HSE03 predicts that Pd5YMg2 (No. 139) has a mean density of states in a window of roughly ±0.4 eV centred on EF of 0.279 states/eV per atom. r²SCAN+rVV10 predicts that In2Ni6N (No. 123) has a mean density of states in a window of roughly ±0.4 eV centred on EF of 0.707 states/eV per atom. DFT-PBEsol predicts that Se_C (site 2 of 5) in MoTa2Zr2C5 (No. 44) (1 in 15) (remark: doubtful: it relaxed to a cell whose proportions differ from the given one's by over 8%) has a mean density of states in a window of roughly ±0.4 eV centred on EF of 0.353 states/eV per atom. MS1 predicts that Al5Ag (No. 156) has a mean density of states in a window of roughly ±0.4 eV centred on EF of 0.359 states/eV per atom. DFT-r2SCAN gives Ag_Co in L21 AlFeCo2 (1 in 16) a mean density of states in a window of roughly ±0.4 eV centred on EF of 0.256 states/eV per atom, a spin polarization near the Fermi level of 33.30 %, a total magnetization of the cell of 42 Bohr magnetons and a max. atomic spin moment ms of 3.019 Bohr magnetons. MS-PBEl predicts that A15 AlMo3 has a mean density of states in a window of roughly ±0.4 eV centred on EF of 0.437 states/eV per atom. r²SCAN+rVV10 gives neutral Va_Sr in RhFeSrAs2 (No. 119) (25-atom cell) a mean density of states in a window of roughly ±0.4 eV centred on EF of 0.433 states/eV per atom. DFT-PBEsol predicts that Zr_Ta in AlTa2C MAX phase (No. 194) (25% Zr) has a mean density of states in a window of roughly ±0.4 eV centred on EF of 0.331 states/eV per atom. DFT-PBEsol predicts that neutral Au_Pd in AuPd3Ca2 (No. 166) (24-atom cell) has a mean density of states in a window of roughly ±0.4 eV centred on EF of 0.432 states/eV per atom. DFT-HSE06 gives Cl substituting for N in Y9In3N2 (P-3m1) (1 in 4) a mean density of states in a window of roughly ±0.4 eV centred on EF of 0.638 states/eV per atom. DFT-PBEsol predicts that PtIn5 (C2/m) has a mean density of states in a window of roughly ±0.4 eV centred on EF of 0.257 states/eV per atom. mBEEF gives SrSiS3 (No. 221) a mean density of states in a window of roughly ±0.4 eV centred on EF of 0.366 states/eV per atom. DFT-HSE06 predicts that Al_Fe in FeMnCaSi2 (No. 119) (1 in 5) has a mean density of states in a window of roughly ±0.4 eV centred on EF of 0.373 states/eV per atom, a spin polarization near the Fermi level of -10.70 %, a total magnetization of the cell of 27.89 Bohr magnetons and a max. atomic spin moment ms of 3.719 Bohr magnetons. DFT-PBEsol predicts that neutral O_i in PtNb2Si2 (No. 12) (30-atom cell) (remark: doubtful: the average over energy may be far from the value at the Fermi level itself, and can even change the other way) has a mean density of states in a window of roughly ±0.4 eV centred on EF of 0.458 states/eV per atom. DFT-PBEsol gives Nb12TiTa2 (No. 87) a mean density of states in a window of roughly ±0.4 eV centred on EF of 1.406 states/eV per atom, a shear modulus (VRH average) of 39.46 GPa, a Young's modulus E in the Hill approximation of 110.4 GPa, a single-crystal elastic constant C11 of 244.0 GPa, a single-crystal elastic constant C12 of 162.7 GPa and a single-crystal elastic constant C13 of 138.5 GPa. DFT-r2SCAN predicts that a neutral Al-on-Ag antisite in AgCu4Al3 (Pmma) (32-atom cell) has a mean density of states in a window of roughly ±0.4 eV centred on EF of 0.201 states/eV per atom. SG4 gives Au substituting for Cu in NiCuAl2 (Fm-3m) (1 in 8) a mean density of states in a window of roughly ±0.4 eV centred on EF of 0.238 states/eV per atom. DFT-PBEsol predicts that Li_Mg in ZnMgSr2 (No. 225) (1 in 8) has a mean density of states in a window of roughly ±0.4 eV centred on EF of 0.801 states/eV per atom. rMS-RPBEl gives neutral W_Pt (site 2 of 5) in Pt14RhW (No. 123) (32-atom cell) a mean density of states in a window of roughly ±0.4 eV centred on EF of 1.124 states/eV per atom. HSE03 predicts that Ge_Ga (4-fold site) in Ga4FeSr (No. 51) (1 in 16) has a mean density of states in a window of roughly ±0.4 eV centred on EF of 0.323 states/eV per atom, a spin polarization near the Fermi level of -16.28 % and a max. atomic spin moment ms of 2.580 Bohr magnetons. DFT-HSE06 gives Sr_La in PdIrLaAs2 (No. 129) (1 in 8) a mean density of states in a window of roughly ±0.4 eV centred on EF of 0.329 states/eV per atom. HSEsol gives Zr substituting for Sr in SrZn5 (P6/mmm) (1 in 6) a mean density of states in a window of roughly ±0.4 eV centred on EF of 0.324 states/eV per atom. r²SCAN+SOC predicts that neutral Cu_Au (site 5 of 5) in ZnCu3Au12 (No. 123) (32-atom cell) has a mean density of states in a window of roughly ±0.4 eV centred on EF of 0.288 states/eV per atom. DFT-HSE06 gives neutral Ta_Al in AlTa3B8 (No. 191) (48-atom cell) a mean density of states in a window of roughly ±0.4 eV centred on EF of 0.226 states/eV per atom.